compound & space group & case & functional & remark & specific surface energy [J/m^2] \\
\hline
LaCuGa & P-62m & (10-10) surface, 18.2 Å film & optB86b-vdW & doubtful: it includes the strain energy of another functional's geometry & 1.23 \\